crystal, symmetry, theory, remark, result, expt.
SrAuF4, I4/mcm, r²SCAN shifted to the HSE06 gap, -, refractive index at 589 nm (across c) 1.63; refractive index at 589 nm (along c) 1.73, -
Ba8Sb4OF2, I4/mmm, r²SCAN+rVV10, -, elastic constant (C11) 73.3 GPa; elastic constant (C12) 27.1 GPa; elastic constant (C13) 20.0 GPa; elastic constant (C33) 79.8 GPa; elastic constant (C44) 17.2 GPa; elastic constant (C66) 28.2 GPa, -
AgBiO2, C2/m, DFT (r2SCAN), -, elastic constant (C11) 119 GPa; elastic constant (C12) 25.8 GPa; elastic constant (C13) 26.7 GPa; elastic constant (C22) 101 GPa; elastic constant (C23) 28.8 GPa; elastic constant (C33) 59.3 GPa, -
C13H23BN2, P2_1, r²SCAN+rVV10, -, volume 7.4 Å³ per atom, -
Ag2CrV2S6, C2/m, r²SCAN shifted to the HSE06 gap, -, calculated onset above band gap 0.26 eV; onset of direct absorption at 10 per μm 1.20 eV; efficiency of an ideal solar cell 0.5 μm thick by direct absorption 20.9 %, -
CsCu3Zn2Ti2O10Cl, P-3m1, DFT (r2SCAN), -, energy of formation -1.84 eV per atom, -
K3Tl3VBr8, R-3m, r²SCAN+U+rVV10, -, electron density of states mass 2.8 m_e; effective density of conduction states at 300 K 1.2e+20 per cm³; distance to the next conduction band of its spin 0.25 eV; distance to the conduction bottom of the other spin 0.18 eV; hole mass 4.3 m_e; hole density of states mass 7.4 m_e, -
ErAuSn, P6_3mc, DFT (r2SCAN), -, states at Fermi level with spin-orbit coupling 0.11 per eV per atom, -
Bi12FeO20, I222, r²SCAN+U, -, mean Bader charge (Bi) 1.89 e; mean Bader charge (Fe) 1.80 e; mean Bader charge (O) -1.22 e, -
CsHoZnTe3, Cmcm, hybrid DFT (HSE06), 4f levels left out, calculated least direct gap 2.10 eV; calculated band gap with spin-orbit coupling 1.84 eV; calculated least direct gap with spin-orbit coupling 1.87 eV, band gap 2.12 eV (approximate value)
Ti6CoBi2, P-62m, DFT (r2SCAN), -, field gradient Vzz (Co) 5.76 ×10²¹ V/m²; field gradient's asymmetry (Co) 0.03; quadrupole coupling size (Co) 58.5 MHz; highest NQR line (Co) 12.5 MHz; field gradient Vzz (Bi) 14.0 ×10²¹ V/m²; field gradient's asymmetry (Bi) 0.15, -
MgMn2Ge4O12, C2, r²SCAN+U, -, mean Bader basin volume (Mg) 5.2 Å³; mean Bader basin volume (Mn) 8.1 Å³; mean Bader basin volume (Ge) 7.6 Å³; mean Bader basin volume (O) 14.6 Å³, -
Pd7Sn3, C2/m, DFT (r2SCAN), -, permittivity at 633 nm (ε1) -7.1; permittivity at 633 nm (ε2) 19, -
Gd2Fe17C3, R-3m, DFT (r2SCAN), -, resistivity times mean free path along worst axis 25.2 ×10⁻¹⁶ Ω m²; spin polarisation of current 48 %, -
YCoSi3, I4mm, DFT (r2SCAN), -, volume 15.5 Å³ per atom, -
Sr4Rh3Zn, Pmm2, DFT (r2SCAN), "metallic, and in good metals electrons carry most of the heat", bulk over shear modulus 2.13; longitudinal sound speed 3.52 km/s; transverse sound speed 1.89 km/s; mean sound speed 2.11 km/s; Debye temperature 207 K; minimum lattice thermal conductivity 0.44 W/(m K), -
TaNb3In2C2, P3m1, DFT (r2SCAN), -, plasma frequency 4.25 eV; rms Fermi velocity 5.14 ×10⁵ m/s; resistivity times mean free path 15.1 ×10⁻¹⁶ Ω m²; lowest plasma frequency 3.07 eV; highest plasma frequency 4.73 eV; resistivity times mean free path along best axis 12.7 ×10⁻¹⁶ Ω m², -
monoclinic Cu2SiS3, Cc, DFT (r2SCAN), -, elastic constant (C44) 35.0 GPa; elastic constant (C55) 32.8 GPa; elastic constant (C66) 42.9 GPa; elastic constant (C15) 12.6 GPa; elastic constant (C25) -14.4 GPa; elastic constant (C35) -1.1 GPa, -
C7H13N3O3, P2_1, hybrid DFT (HSE06), -, calculated least direct gap 5.21 eV; calculated band gap with spin-orbit coupling 5.21 eV, -
K2Fe(SO4)2·2H2O, P-1, r²SCAN+U, -, field gradient Vzz (Fe) 19.0 ×10²¹ V/m²; field gradient's asymmetry (Fe) 0.41, -
Ca3GaAs3, P6_3/m, r²SCAN+rVV10, -, gap slope with pressure -35.7 meV/GPa; calculated gap slope with log volume 1.53 eV; calculated least direct gap slope with log volume 0.38 eV; hydrostatic bulk modulus 43.0 GPa, -
BaAg2BiS4, I-42m, r²SCAN+rVV10, -, quadrupole coupling size (S) 18.9 MHz; highest NQR line (S) 9.62 MHz, -
SrAs2O4, C2, r²SCAN+rVV10, -, mean electron mass 1.70 electron masses, -
zinc indium selenide (ZnIn2Se4), P-42m, hybrid DFT (HSE06), -, calculated band gap 1.86 eV, "ZnIn2Se4 (defect chalcopyrite, I-4): band gap 1.82 eV (photoelectric)"
RbMnZrF7, Cmcm, r²SCAN+U, -, mean Bader basin volume (Rb) 25.8 Å³; mean Bader basin volume (Mn) 9.7 Å³; mean Bader basin volume (Zr) 9.5 Å³; mean Bader basin volume (F) 15.0 Å³, -
CrTi(PO4)2, P1, r²SCAN+U, -, elastic constant (C44) 65.5 GPa; elastic constant (C55) 60.6 GPa; elastic constant (C66) 60.3 GPa; elastic constant (C14) -1.1 GPa; elastic constant (C15) 8.4 GPa; elastic constant (C16) -3.9 GPa, -
La9In4, I4/m, DFT (r2SCAN), -, volume 34.0 Å³ per atom, -
TiVO4, C2221, r²SCAN+U, -, mean Bader basin volume (Ti) 6.9 Å³; mean Bader basin volume (V) 7.0 Å³; mean Bader basin volume (O) 13.4 Å³, -
Ta2CoSi2, C2/m, DFT (r2SCAN), -, elastic constant (C11) 380 GPa; elastic constant (C12) 180 GPa; elastic constant (C13) 129 GPa; elastic constant (C22) 336 GPa; elastic constant (C23) 158 GPa; elastic constant (C33) 424 GPa, -
TiPd9Sb2, P4/mmm, DFT (r2SCAN), -, "electrons per atom (filled shells, Ti 3d) 2.6; band centre from the Fermi level (filled shells, Ti 3d) -2.79 eV; electrons per atom (filled shells, Pd 4d) 9.3; band centre from the Fermi level (filled shells, Pd 4d) -3.22 eV; electrons per atom (filled shells, Sb 5s) 1.6; band centre from the Fermi level (filled shells, Sb 5s) -10.16 eV", -
Pd2PtBi4, C2/m, r²SCAN+rVV10, -, energy of formation -0.25 eV per atom, -
Sr2ZnFeO6, Fm-3m, r²SCAN+U, -, shear modulus 67.8 GPa; Young's modulus 175 GPa; Poisson ratio 0.29; density 5.61 g/cm³; hydrostatic bulk modulus 138 GPa; universal anisotropy index 0.03, -